We ran r2SCAN+rVV10 on ferroelectric orthorhombic (Pca2_1) Hf0.5Zr0.5O2(111) sandwiched between short-circuited Pt(111) electrodes (6 cation planes thick, ordered alloy, fcc Pt strained to fit the film, abrupt single-domain model, polarization counted from cubic fluorite, with W in place of all the outermost cations and 1 O added for each outermost cation at its top interface, polarized away from the top interface, at the interface that the polarization points toward) (remark: not checked against measurements; an electrode reconstructed; the film became distorted at an interface) and found that its areal number density of film O to electrode Pt contacts is 6.6 per nm², its min. contact length (film O to electrode Pt) is 2.07 angstrom, its average O(film)–Pt(electrode) bond length is 2.15 angstrom, its areal number density of film Hf to electrode Pt contacts is 13.3 per nm², its min. contact length (film Hf to electrode Pt) is 2.84 angstrom and its average Hf(film)–Pt(electrode) bond length is 3.27 angstrom.

When a ZrO2(001) thin-film capacitor (monoclinic P21/c phase, Pt(110) electrodes, short-circuited) (8 cation planes thick, clamped to the polar phase's lattice, twofold axis a along the polar phase's long axis, fcc Pt strained to fit the film, abrupt single-domain model, at the narrower of its two interfaces) is calculated with r2SCAN+rVV10 (remark: not checked against measurements; the electrode is strained by up to 5.3%; an electrode reconstructed), the areal number density of film O to electrode Pt contacts is 8.8 per nm², the min. contact length (film O to electrode Pt) is 2.01 angstrom, the average O(film)–Pt(electrode) bond length is 2.16 angstrom, the areal number density of film Zr to electrode Pt contacts is 21.3 per nm², the min. contact length (film Zr to electrode Pt) is 2.73 angstrom and the average Zr(film)–Pt(electrode) bond length is 3.26 angstrom.